DFT results

r2SCAN run on MnPd4 (space group I4/m) finished: vibrational free energy (50 K) = 26 meV/atom, vibrational free energy (100 K) = 22 meV/atom, vibrational free energy (200 K) = 1 meV/atom, vibrational free energy (298 K) = -31 meV/atom, vibrational free energy (600 K) = -173 meV/atom, vibrational free energy (1000 K) = -421 meV/atom
r2SCAN+rVV10 run on tristrontium diarsenide (space group P3̄m1, No. 164) finished: vibrational free energy (50 K) = 20 meV/atom, vibrational free energy (100 K) = 13 meV/atom, vibrational free energy (200 K) = -14 meV/atom, vibrational free energy (298 K) = -53 meV/atom, vibrational free energy (600 K) = -217 meV/atom, vibrational free energy (1000 K) = -494 meV/atom
r2SCAN+rVV10 run on Bi₂MgCaBa (space group Cmc2₁, No. 36) finished: vibrational free energy (50 K) = 20 meV/atom, vibrational free energy (100 K) = 12 meV/atom, vibrational free energy (200 K) = -16 meV/atom, vibrational free energy (298 K) = -57 meV/atom, vibrational free energy (600 K) = -225 meV/atom, vibrational free energy (1000 K) = -508 meV/atom
r2SCAN run on CuSeO₄·H₂O (space group P1̄, No. 2) finished: vibrational free energy (50 K) = 127 meV/atom, vibrational free energy (100 K) = 125 meV/atom, vibrational free energy (200 K) = 117 meV/atom, vibrational free energy (298 K) = 102 meV/atom, vibrational free energy (600 K) = 27 meV/atom, vibrational free energy (1000 K) = -120 meV/atom